First-principles data

Q: What does r2SCAN+rVV10 give for A15 Nb₃Au (100) on a rhombohedral Ti₂O₃ (01-12) substrate?
A: The ideal work of separation (W_sep) is 2.79 J/m², the minimum interfacial distance is 2.15 Å and the contact potential V_c is 0.952 eV.

Task: estimate the r2SCAN+rVV10 result for R-3m KNdS2(10-14) on P63/mmc MoTe2(0001).
Answer: ideal work of separation (W_sep) 0.334 J/m², minimum interfacial distance 3.65 Å and interfacial dipole energy -0.183 eV

Q: What does DFT-r2SCAN give for tetragonal ZrCu₂Al₅ (#139)?
A: The work of adhesion at the interface with Al(111) calculated with the r2SCAN functional is 1.85 J/m², the γ_int with Al(111) (r2SCAN) is 0.25 J/m² and the W_ad/W_coh with Al(111) (r2SCAN) is 0.983.

Q: What does DFT-r2SCAN give for rhombohedral Ti₅Zn₂C₃ (#166)?
A: The magnetic moment is 0.00 μB/atom.